## Co3 Cu1 Ni3 in Cm
MACE-MPA-0 (machine-learned potential) results
remark: without LO-TO splitting
highest phonon wavenumber at q = 0 (without LO–TO splitting): 260 cm^-1

## Fe3 O9 Sc1 Sr2 in P-3m1
CHGNet 0.3.0 (machine-learned potential) results
remark: without LO-TO splitting
highest phonon wavenumber at q = 0 (without LO–TO splitting): 558 cm^-1

## La3 Mg1 S1 in Pmmm
GGA-PBEsol results
remark: without LO-TO splitting
highest phonon wavenumber at q = 0 (without LO–TO splitting): 335 cm^-1

## Hf2CrIr in P4/mmm
GGA-PBEsol results
remark: without LO-TO splitting
highest phonon wavenumber at q = 0 (without LO–TO splitting): 238 cm^-1